With DFT-r2SCAN, we obtain for Ce1 Li1 S3 Sr1 (Pnma, no. 62) a magnetization M of 0.0 Bohr magnetons per atom.